At the r²SCAN level, BiPt2Te3 [P-3m1, No. 164] shows a middle principal plasma frequency normalised by the highest of 1, a solar-weighted absorptance of a planar surface of 38 %, a visible light transmission (VLT) at 10 nm film thickness of 23 %, a localised surface plasmon Q factor (−ε1/ε2) for 633 nm light of 0.12, a reflectance (633 nm) of 56 % and a reflectance contrast between polarisations at 633 nm of 1 points.